Calculated properties

Compound, Space group, System, Functional, E_vac − E_VBM [eV]
In₂V₂O₇ (110) surface, Cm, "O termination above O and V, from the bulk band edges", r²SCAN+U, 6.5
Ba₂SnF₈ (110) surface, C2/m, "F termination above Ba, from the bulk band edges", r²SCAN, 7.4
HgP₂ (110) surface, Pna2₁, "Hg termination above HgP₂, from the bulk band edges", r²SCAN, 5.0
ZnSb₂F₁₂ (011) surface, P-1, "F termination above F and F, from the bulk band edges", r²SCAN+rVV10, 11.5